crystal  symmetry  theory  enthalpy of mixing ΔH$_{mix}$ from the P$\bar{3}$m1 end members Bi$_2$Se$_3$ and Sb$_2$Se$_3$ [meV atom⁻¹]
Bi4Sb2Se9  C2/m  rev-vdW-DF2  -1.317